Computed values

According to PET-OMat-S (machine-learned potential), magnesium platinum silicide (Mg<sub>2</sub>Pt<sub>3</sub>Si) in R-3m, rhombohedral has a mean atomic volume of 16.3 Å³ per atom.
According to PBEsol, iron cobalt boride (FeCo<sub>2</sub>B) in Pnma, orthorhombic (-1.2% biaxial strain in the (010) plane) has a mean atomic volume of 9.1 Å³ per atom.
At the AM05 level, zirconium cobalt antimonide (ZrCo<sub>2</sub>Sb) in P6<sub>3</sub>/mmc, hexagonal shows a mean atomic volume of 15.1 Å³ per atom.
At the r2SCAN level, iron cobalt silicide (Fe<sub>3</sub>Co<sub>4</sub>Si) in I4/mmm, tetragonal shows a mean atomic volume of 11.2 Å³ per atom.